* rhombohedral Ga2O3(01-12) on a hexagonal MoS2(0001) substrate, lattice match 2: r²SCAN+rVV10 with HSE06 band edges valence offset (film less substrate) -2.04 eV, conduction offset (film less substrate) 1.15 eV
* cubic AcH2(110) deposited on rhombohedral Ba2BiSbO6(11-20): r²SCAN+rVV10 (remark: this method failed a lab check: work of separation) work of separation 2.23 J/m²
* orthorhombic Cu2SnTe3(010) deposited on tetragonal Ba2Nb5O9(001): r²SCAN+rVV10 work of separation 0.820 J/m², shortest distance across 3.04 Å, contact potential 2.38 eV
* NaCl(110) with a Ni(111) overlayer: r²SCAN+rVV10 (remark: this method failed a lab check: a work of adhesion's change between two substrates) work of separation 0.650 J/m², work of adhesion (at most twice the metal's surface energy) 0.646 J/m², contact angle 138 degrees
* cubic K2SnCl6(110) deposited on tetragonal SnO2(110): r²SCAN+rVV10 work of separation 0.457 J/m², shortest distance across 2.64 Å, interface dipole -1.09 eV
* tetragonal AgLaOS(001) deposited on rhombohedral BaTiO3(11-20): r²SCAN+rVV10 work of separation 0.755 J/m², shortest distance across 2.22 Å, interface dipole 0.191 eV
* monoclinic Cu2GeS3(010) deposited on cubic TiNiSn(110), lattice match 2: r²SCAN+rVV10 work of separation 2.13 J/m², shortest distance across 2.21 Å, interface dipole 0.680 eV
* α-ZnAl2S4(111) on a β-Zr2N2S(0001) substrate: r²SCAN+rVV10 with HSE06 band edges valence offset (film less substrate) -0.588 eV, conduction offset (film less substrate) 1.39 eV
* rutile IrO2(110) deposited on cubic BaS(100): r²SCAN+rVV10 shortest distance across 2.45 Å, interface dipole 2.42 eV
* P63/mmc Co(0001) on Fm-3m Au(111): r²SCAN+rVV10 work of separation 3.00 J/m², shortest distance across 2.51 Å, contact potential -0.316 eV
* monoclinic As2Se3(010) on an orthorhombic BiInO3(010) substrate: r²SCAN+rVV10 with HSE06 band edges valence offset (film less substrate) 1.12 eV, conduction offset (film less substrate) -0.750 eV
* Pt(001) on Ti-ended PbTiO3(100) (tetragonal perovskite structure): r²SCAN+rVV10 with HSE06 band edges electron barrier 1.43 eV
* I4/mmm In(001) on Fm-3m Pd(100), fit 3: r²SCAN+rVV10 work of separation 3.50 J/m², shortest distance across 2.59 Å, contact potential -1.17 eV
* rhombohedral GeTe(11-20) on a cubic CrN(100) substrate: r²SCAN+rVV10 with HSE06 band edges valence offset (film less substrate) 0.630 eV, conduction offset (film less substrate) -0.283 eV
* Al2SiO5(101) with a CuAu(101) overlayer: r²SCAN+rVV10 spacing 1.74 Å
* monoclinic ScAl3N4(010) [wurtzite (11-20)] on a palmierite-type Ba3V2O8(0001) substrate: r²SCAN+rVV10 with HSE06 band edges valence offset (film less substrate) 1.63 eV, conduction offset (film less substrate) 1.33 eV